First-principles data

α-cristobalite SiO₂(101) slab terminated by 4.9 single Si–OH groups per nm² of surface, etch step (*O)2Si(OH)2 + H2O(g) + NH3(g) → (*O)Si(OH)3 + *OH + NH3(g) (H2O breaking the Si-O back bond, with NH3 as the proton's relay; once the site has reacted with 1 H2O), 1.63 nm² cell
functional: HSE06-D3(BJ)//r2SCAN+rVV10 with a ωB97M-V cluster correction
remark: r2SCAN+rVV10 missed its lab check on barriers; a higher saddle may lie on the way; the saddle covers only a later part of the step
reaction barrier measured from the adsorbed initial state: 1.01 eV
energy of the transition state with respect to the infinitely separated reactants: -0.28 eV

Si(100)-2×1:H, with a single H on every dimer atom, reaction Si-H* + Mo(NMe2)4 → Si-Mo(NMe2)3* + HNMe2 (Mo(NMe2)4 = tetrakis(dimethylamido)molybdenum), 1.18 nm² cell
functional: r2SCAN+rVV10
remark: this method missed its lab check on barriers; a higher saddle may lie on the way; an electron probably moves on adsorption
energy barrier with respect to the adsorbed state: 0.72 eV